Computed values

We ran r2SCAN on a neutral silicon vacancy defect (4-fold site) in orthorhombic RhSi₂ in #64 (48-site supercell) and found that its mean density of states in a window of roughly ±0.4 eV centred on E_F is 0.323 states/eV per atom. We ran HSE06 on Sn substituting for Sb (next to 2 Au and 3 Se) in AuSb3Se3 in P21/m (1 in 12) and found that its mean density of states in a window of roughly ±0.4 eV centred on E_F is 0.269 states/eV per atom. When monoclinic C₃Nb₅Se₆Ta in #8 is calculated with r2SCAN+D3(BJ)-ATM, the mean density of states in a window of roughly ±0.4 eV centred on E_F is 0.238 states/eV per atom and the alloy formation enthalpy from the R3̄m parent compounds Nb₂CSe₂ and Ta₂CSe₂ is -1.670 meV per atom. We ran r2SCAN on a neutral Au vacancy in Ni2AuInSb in P3m1 (45-atom cell) and found that its mean density of states in a window of roughly ±0.4 eV centred on E_F is 0.437 states/eV per atom. When a neutral aluminum-on-tantalum antisite defect in monoclinic Al₃C₃Hf₄Ta₂ in #15 (24-site supercell) is calculated with rMS-RPBEl, the mean density of states in a window of roughly ±0.4 eV centred on E_F is 0.340 states/eV per atom. We ran r2SCAN on platinum incorporated on the nickel sublattice in tetragonal Au₂NiSc₃ in #123 (1-in-4 replacement) and found that its mean density of states in a window of roughly ±0.4 eV centred on E_F is 0.694 states/eV per atom. We ran PBEsol on a neutral Zr-on-In antisite in Zr4Au3In in P4/mmm (32-atom cell) and found that its mean density of states in a window of roughly ±0.4 eV centred on E_F is 0.971 states/eV per atom. When tetragonal N₅TiZr₄ in #87 is calculated with BEEF-vdW, the mean density of states in a window of roughly ±0.4 eV centred on E_F is 0.393 states/eV per atom. When a neutral H interstitial in LaAl3Ge2 in P63/mmc (48-atom cell) is calculated with PBEsol, the mean density of states in a window of roughly ±0.4 eV centred on E_F is 0.427 states/eV per atom. We ran PBEsol on zinc incorporated on the iron sublattice (site 4 of 4) in monoclinic Co₅Fe₄Ni₇ in #10 (1-in-8 replacement) and found that its mean density of states in a window of roughly ±0.4 eV centred on E_F is 0.952 states/eV per atom, its spin polarisation in the vicinity of the Fermi level is -45.38 %, its total magnetic moment per cell is 42.2 μB and its highest spin moment of any atom is 2.706 μB. We ran MVS on a neutral tellurium vacancy defect (4-fold site) in monoclinic SbSc₄Te₄ in #12 (27-site supercell) and found that its mean density of states in a window of roughly ±0.4 eV centred on E_F is 0.504 states/eV per atom. When tetragonal AlSiTa₄ in #97 is calculated with HSE06, the mean density of states in a window of roughly ±0.4 eV centred on E_F is 0.454 states/eV per atom. When tetragonal AlSn₂Y in #123 is calculated with TPSS, the mean density of states in a window of roughly ±0.4 eV centred on E_F is 0.466 states/eV per atom. When orthorhombic CoIr₃ in #47 is calculated with r2SCAN, the mean density of states in a window of roughly ±0.4 eV centred on E_F is 0.964 states/eV per atom, the spin polarisation in the vicinity of the Fermi level is -10.38 % and the highest spin moment of any atom is 1.858 μB. When hexagonal Al₆AuCuLa₆Si₄ in #189 is calculated with rMGGAC, the mean density of states in a window of roughly ±0.4 eV centred on E_F is 0.420 states/eV per atom. When a neutral oxygen interstitial in hexagonal Ba₂CuP₂Pd in #187 (24-site supercell) is calculated with r2SCAN, the mean density of states in a window of roughly ±0.4 eV centred on E_F is 0.234 states/eV per atom.